PdAu2F6 [P-1] / r2SCAN+rVV10 and r2SCAN / strongest infrared line 495 cm-1 / strongest infrared line's intensity 951 km/mol / total infrared intensity 2312 km/mol / highest polar longitudinal frequency 616 cm-1
TiP2O6F2 [P-3], at 300 K / r2SCAN+rVV10 / median speed (heat carriers along the worst direction) 2.1 km/s / median lifetime (heat carriers along the worst direction) 16 ps
SrGeTeO6 [P312], temperature: 300 K / DFT-r2SCAN / frequency below which heat is carried in 100 nm grains (50%) 91 cm-1 / frequency below which heat is carried in 100 nm grains (90%) 306 cm-1
ZnAlVO4 [Imma] / r2SCAN+U / rms displacement at 298 K (Zn, a) 0.070 Å / rms displacement at 298 K (Zn, b) 0.070 Å / rms displacement at 298 K (Zn, c) 0.068 Å / rms displacement at 298 K (Al, a) 0.058 Å / rms displacement at 298 K (Al, b) 0.064 Å / rms displacement at 298 K (Al, c) 0.061 Å